Simulation summary

amorphous InGaZnO4 of low density (5.53 g/cm³), O atom (bonded to 1 In, 2 Ga and 1 Zn; 3.44 Å from the defect) at interstitial H (charge -1; as a hydroxyl; nearest metals In at 2.5 Å, Ga at 2.6 Å, In at 2.8 Å, In at 2.8 Å and Zn at 2.9 Å) by LAK on r²SCAN geometries (remark: such values missed their lab check; a learned potential made the glass; it may ionize in a larger cell; metals trap two of the electrons, and in HSE06 such forms are almost never as stable as charge +1) → NQCC C_Q for ¹⁷O 3.45 MHz